First-principles data

- α-stannous sulfide (Pnma, #62): HSE assured DOS mass md* for electrons from HSE06 0.42 m_e, minimum vertical separation between the two lowest conduction bands near the CBM (HSE06, up to 5 eV) 0.79 eV, HSE06 limited electron DOS mass 0.42 m_e
- magnesium gallium oxide (MgGa2O4) (P2_13, #198): HSE assured DOS mass md* for electrons from HSE06 0.30 m_e, minimum vertical separation between the two lowest conduction bands near the CBM (HSE06, up to 5 eV) 2.85 eV
- InO(NO3) (P2/c, #13): HSE assured DOS mass md* for electrons from HSE06 0.67 m_e, minimum vertical separation between the two lowest conduction bands near the CBM (HSE06, up to 5 eV) 1.70 eV, HSE06 limited electron DOS mass 0.62 m_e
- vacancy-ordered double perovskite cesium hexachlorotellurate(IV): HSE assured DOS mass md* for electrons from HSE06 2.00 m_e, minimum vertical separation between the two lowest conduction bands near the CBM (HSE06, up to 5 eV) 0.64 eV
- LiBeSb (R3m, #160): HSE assured DOS mass md* for electrons from HSE06 2.01 m_e, minimum vertical separation between the two lowest conduction bands near the CBM (HSE06, up to 5 eV) 0.03 eV, HSE06 limited electron DOS mass 2.01 m_e